Computed values

| Formula | Symmetry | Theory | Remark | Reciprocal of the direction-averaged inverse hole effective mass [m_0] |
|---|---|---|---|---|
| C7H5IO2 | P21 | MS-PBEl | doubtful | 2.432 |